formula	symmetry	system	method	result
TiWSi4	Amm2	-2.4% biaxial strain in the (001) plane	TPSS	DOS within ~0.2 eV of EF 0.564 states/eV per atom; ⟨σ∥⟩ (tension positive) -6.920 GPa
TaTi4C5	R-3m	-	r2SCAN+rVV10	DOS within ~0.2 eV of EF 0.203 states/eV per atom